Computed values

Calculations on cubic Cu7In (space group #225) with r²SCAN yield an average interband ε2 from 800 to 2500 nm of 21.9, a volume-normalized absorption cross-section of a small spherical particle in water, averaged over λ = 700–1350 nm of 1.1 μm² per μm³ and a volume-normalized absorption cross-section of a small spherical particle in water, averaged over λ = 400–700 nm of 28.3 μm² per μm³.

With r²SCAN, we obtain for orthorhombic Sc5Si6 (space group #65) an average interband ε2 from 800 to 2500 nm of 27.9, a volume-normalized absorption cross-section of a small spherical particle in water, averaged over λ = 700–1350 nm of 5.5 μm² per μm³ and a volume-normalized absorption cross-section of a small spherical particle in water, averaged over λ = 400–700 nm of 14.5 μm² per μm³.

Calculations on rhombohedral Bi6NbO12 (space group #148) with r²SCAN yield an average interband ε2 from 800 to 2500 nm of 1.9, a volume-normalized absorption cross-section of a small spherical particle in water, averaged over λ = 700–1350 nm of 3.7 μm² per μm³ and a volume-normalized absorption cross-section of a small spherical particle in water, averaged over λ = 400–700 nm of 1.5 μm² per μm³.

With r²SCAN, we obtain for Sc3Pt2In3 (space group P-62m) an average interband ε2 from 800 to 2500 nm of 36.9, a volume-normalized absorption cross-section of a small spherical particle in water, averaged over λ = 700–1350 nm of 3.8 μm² per μm³ and a volume-normalized absorption cross-section of a small spherical particle in water, averaged over λ = 400–700 nm of 17.5 μm² per μm³.

With r²SCAN, we obtain for tetragonal Ni5InAs (space group #123) an average interband ε2 from 800 to 2500 nm of 62.2, a volume-normalized absorption cross-section of a small spherical particle in water, averaged over λ = 700–1350 nm of 3.7 μm² per μm³ and a volume-normalized absorption cross-section of a small spherical particle in water, averaged over λ = 400–700 nm of 20.2 μm² per μm³.

With r²SCAN, we obtain for tetragonal Sc5SiSe4 (space group #87) an average interband ε2 from 800 to 2500 nm of 6.5, a volume-normalized absorption cross-section of a small spherical particle in water, averaged over λ = 700–1350 nm of 17.8 μm² per μm³ and a volume-normalized absorption cross-section of a small spherical particle in water, averaged over λ = 400–700 nm of 15.8 μm² per μm³.